Computed values

AlNpF6 in Fm-3m, #225 | r2SCAN+U | computed energy gap 2.77 eV